Simulation summary

HSE06 predicts that N₅SnY₄ (#87) has a density of states within about 0.2 eV of the Fermi level of 0.144 states/eV per atom.